Mg3S2Se (P-3m1), +2% (11-20) biaxial strain by HSE06@PBE → calculated band gap E_g 2.8 eV
Mn3Pt (Pm-3m) by PET-OMat-S (machine-learned potential) (remark: not the ground state) → compression modulus 208 GPa
NaAgAs (P63/mmc) by WC → frequency of the lowest Γ-point optical mode (negative values denote imaginary frequencies) 31.64 1/cm
ordered Na2Mo0.5W0.5O4 (F-43m), -1.2% strain applied along the [110] axis by GGA-PBEsol (remark: doubtful) → effective mass of electrons 7.47 m_0
MgPbO3 (R-3), at 5 GPa by GGA-PBEsol → average volume per atom 12 A^3/atom
CSiO4 (P-3m1) by SCAN (remark: doubtful: it includes the strain energy of another functional's geometry) → ΔH_f -1.6 eV per atom
ordered MoS0.25Se1.75 (Pm), +2.4% strain applied along the [100] axis by r2SCAN+rVV10 → calculated band gap E_g 0.8 eV
LiCdBi (F-43m) by HSE → calculated band gap E_g 0.0 eV
kyanite (Al2SiO5), +1% strain applied along the [001] axis by rigid-ion Morse (force field) → total energy per atom referenced to zero strain 0.779 meV atom⁻¹, applied uniaxial stress (σ > 0 for tension) 2.633 GPa
NaMnIrO4 (P4322) by PBE+U → average volume per atom 12 A^3/atom
ordered Sc0.5In0.5N (P3m1) by GGA-PBEsol → frequency of the lowest Γ-point optical mode (negative values denote imaginary frequencies) 121.2 1/cm, mean electronic dielectric constant ε_∞ 6.941
ordered Sc0.5Ga0.5N (C2/m), under biaxial strain of +3% in the (001) plane, other dimensions fixed by GGA-PBEsol → calculated lowest direct band-gap energy E_dir 1.029 eV
Ba2ScNbO6 (Amm2) by GGA-PBEsol → calculated lowest direct band-gap energy E_dir 1.514 eV
ordered MoSe0.25Te1.75 (Pm) by rev-vdW-DF2 (remark: doubtful) → effective mass of electrons 0.53 m_0
Y2ScGaN4 (R-3m) by LDA → static dielectric constant κ 55
Y2ScInN4 (P2/m), -0.8% biaxial strain in the (001) plane by GGA-PBEsol → longest N–X distance (X = first-shell neighbor) 2.416 angstrom, lattice strain Δd/d_0 of the (001) planes 0.425 %